Q: What does PBEsol+D3(BJ) give for In₅GaSbAs₅ in Cm (remark: doubtful: it includes the strain energy of another functional's geometry)?
A: The formation energy is -0.10 eV/atom.

Q: What does LDA give for an indium-on-magnesium substitution (In_Mg) in ordered Mg₀.₂₅Cd₀.₂₅Zn₀.₅S in Amm2 (1 in 4)?
A: The theoretical widest gap near the Fermi level is 1.604 eV and the theoretical gap between filled and empty levels is 0.000 eV.

Q: What does GGA-PBEsol give for a neutral interstitial boron atom (Bᵢ) in ordered Ga₀.₂Al₀.₈ in P-1 (35-atom cell)?
A: The largest shift of a host atom is 0.147 Å.

Q: What does HSE03 give for TiSnS₄ (110) in Imma (10.0 Å film)?
A: The theoretical band gap is 1.49 eV.

Q: What does LDA give for a lead-on-aluminum substitution (Pb_Al) (site 1 of 2) in hexagonal tungsten bronze-type AlF₃ (1 in 6)?
A: The theoretical widest gap near the Fermi level is 4.715 eV and the theoretical gap between filled and empty levels is 0.000 eV.
In the lab, undoped AlF3 (R-3c) shows a band gap of 11.0 eV (approximate value).

Q: What does GGA-PBE give for the (001) surface of W2MoSi6 in C222 (19.8 Å film)?
A: The work function is 4.25 eV.

Q: What does SevenNet-l3i5 (machine-learned potential) give for CoMnCTe (100) in Pmn2₁ (8.8 Å film)?
A: The surface energy is -0.01 J/m2.

Task: estimate the PBEsol+D3(BJ) result for a sheet of rhombohedral Bi2Se3 in R-3m (3 layers).
Answer: ionization energy 5.43 eV